Within scalar-relativistic r2SCAN, a pair of neutral Rh and Lu atoms in vacuum (most stable electronic state found, E = 0 for the dissociated atoms) (remark: not checked against measurements) is found to have an interaction energy (1.4 Å apart) of 23.81 eV, an interaction energy (1.5 Å apart) of 11.91 eV, an interaction energy (1.6 Å apart) of 4.572 eV, an interaction energy (1.8 Å apart) of -2.463 eV and an interaction energy (2 Å apart) of -4.597 eV.
Within scalar-relativistic MP2, a pair of neutral B and Cr atoms in vacuum (most stable electronic state found, E = 0 for the dissociated atoms) (remark: not checked against measurements) is found to have an interaction energy (0.8 Å apart) of 52.64 eV, an interaction energy (0.9 Å apart) of 29.55 eV, an interaction energy (1 Å apart) of 16.73 eV, an interaction energy (1.1 Å apart) of 9.548 eV, an interaction energy (1.2 Å apart) of 5.507 eV and an interaction energy (1.3 Å apart) of 3.518 eV.
a pair of neutral N and Tc atoms in vacuum (most stable electronic state found, E = 0 for the dissociated atoms) was studied in scalar-relativistic r2SCAN (remark: not checked against measurements), where its interaction energy (0.15 Å apart) equals 9895.0 eV, its interaction energy (0.2 Å apart) equals 5828.2 eV, its interaction energy (0.25 Å apart) equals 3681.1 eV, its interaction energy (0.3 Å apart) equals 2410.4 eV, its interaction energy (0.35 Å apart) equals 1635.2 eV and its interaction energy (0.4 Å apart) equals 1148.7 eV.
Within scalar-relativistic ωB97M-V, an isolated pair of neutral Fe and I atoms (lowest electronic state found, relative to the separate atoms) (remark: not checked against measurements) is found to have an interaction energy (1.3 Å apart) of 44.56 eV, an interaction energy (1.4 Å apart) of 28.36 eV, an interaction energy (1.5 Å apart) of 17.71 eV, an interaction energy (1.6 Å apart) of 10.63 eV, an interaction energy (1.8 Å apart) of 2.707 eV and an interaction energy (2 Å apart) of -0.765 eV.
Within scalar-relativistic CCSD(T), a pair of neutral Zr and Te atoms in vacuum (most stable electronic state found, E = 0 for the dissociated atoms) (remark: not checked against measurements) is found to have an interaction energy (0.4 Å apart) of 5645.9 eV, an interaction energy (0.45 Å apart) of 4037.7 eV, an interaction energy (0.5 Å apart) of 2998.6 eV, an interaction energy (0.6 Å apart) of 1736.7 eV, an interaction energy (0.7 Å apart) of 1023.1 eV and an interaction energy (0.8 Å apart) of 612.6 eV.
Within scalar-relativistic LDA, a pair of neutral In and Hg atoms in vacuum (most stable electronic state found, E = 0 for the dissociated atoms) (remark: not checked against measurements) is found to have an interaction energy (1.5 Å apart) of 38.54 eV, an interaction energy (1.6 Å apart) of 24.87 eV, an interaction energy (1.8 Å apart) of 10.06 eV, an interaction energy (2 Å apart) of 3.689 eV, an interaction energy (2.2 Å apart) of 0.982 eV and an interaction energy (2.4 Å apart) of -0.118 eV.
an isolated pair of neutral Sn and W atoms (lowest electronic state found, relative to the separate atoms) was studied in scalar-relativistic MP2 (remark: not checked against measurements; lacks spin-orbit coupling, which matters here), where its interaction energy (1.8 Å apart) equals 8.023 eV, its interaction energy (2 Å apart) equals 2.170 eV, its interaction energy (2.2 Å apart) equals -1.155 eV and its interaction energy (2.4 Å apart) equals -1.643 eV.
a pair of neutral Mg and Kr atoms in vacuum (most stable electronic state found, E = 0 for the dissociated atoms) was studied in scalar-relativistic PBE0 (remark: not checked against measurements), where its interaction energy (0.5 Å apart) equals 906.2 eV, its interaction energy (0.6 Å apart) equals 529.2 eV, its interaction energy (0.7 Å apart) equals 312.6 eV, its interaction energy (0.8 Å apart) equals 193.9 eV, its interaction energy (0.9 Å apart) equals 127.5 eV and its interaction energy (1 Å apart) equals 87.99 eV.
a pair of neutral Ti and Ge atoms in vacuum (most stable electronic state found, E = 0 for the dissociated atoms) was studied in scalar-relativistic LDA (remark: not checked against measurements), where its interaction energy (2 Å apart) equals -2.644 eV and its interaction energy (2.2 Å apart) equals -3.206 eV.
Within scalar-relativistic CCSD(T), an isolated pair of neutral Li and Tc atoms (lowest electronic state found, relative to the separate atoms) (remark: not checked against measurements; less sure, as one determinant describes the pair poorly) is found to have an interaction energy (2.2 Å apart) of -0.541 eV.
Within scalar-relativistic PBE0, a pair of neutral Ru and Lu atoms in vacuum (most stable electronic state found, E = 0 for the dissociated atoms) (remark: not checked against measurements) is found to have an interaction energy (1.4 Å apart) of 23.39 eV, an interaction energy (1.5 Å apart) of 12.04 eV, an interaction energy (1.6 Å apart) of 5.238 eV, an interaction energy (1.8 Å apart) of -0.790 eV and an interaction energy (2 Å apart) of -3.000 eV.
a pair of neutral H and Rb atoms in vacuum (most stable electronic state found, E = 0 for the dissociated atoms) was studied in scalar-relativistic PBE0 (remark: not checked against measurements), where its interaction energy (0.6 Å apart) equals 62.91 eV, its interaction energy (0.7 Å apart) equals 39.49 eV, its interaction energy (0.8 Å apart) equals 25.61 eV, its interaction energy (0.9 Å apart) equals 17.21 eV, its interaction energy (1 Å apart) equals 12.00 eV and its interaction energy (1.1 Å apart) equals 8.322 eV.
Within scalar-relativistic PBE0, a pair of neutral In and Pt atoms in vacuum (most stable electronic state found, E = 0 for the dissociated atoms) (remark: not checked against measurements) is found to have an interaction energy (0.4 Å apart) of 8372.0 eV, an interaction energy (0.45 Å apart) of 5820.3 eV, an interaction energy (0.5 Å apart) of 4178.5 eV, an interaction energy (0.6 Å apart) of 2309.7 eV, an interaction energy (0.7 Å apart) of 1327.0 eV and an interaction energy (0.8 Å apart) of 781.7 eV.
a pair of neutral Cr and Y atoms in vacuum (most stable electronic state found, E = 0 for the dissociated atoms) was studied in scalar-relativistic ωB97M-V (remark: not checked against measurements), where its interaction energy (2 Å apart) equals 0.676 eV and its interaction energy (2.2 Å apart) equals 0.272 eV.
a pair of neutral H and Cr atoms in vacuum (most stable electronic state found, E = 0 for the dissociated atoms) was studied in scalar-relativistic ωB97M-V (remark: not checked against measurements), where its interaction energy (0.05 Å apart) equals 4864.9 eV, its interaction energy (0.07 Å apart) equals 3093.1 eV, its interaction energy (0.1 Å apart) equals 1840.0 eV, its interaction energy (0.125 Å apart) equals 1303.1 eV, its interaction energy (0.15 Å apart) equals 971.9 eV and its interaction energy (0.2 Å apart) equals 594.0 eV.
a pair of neutral B and Cl atoms in vacuum (most stable electronic state found, E = 0 for the dissociated atoms) was studied in scalar-relativistic ωB97M-V (remark: not checked against measurements), where its interaction energy (1.3 Å apart) equals -1.163 eV and its interaction energy (1.4 Å apart) equals -3.452 eV.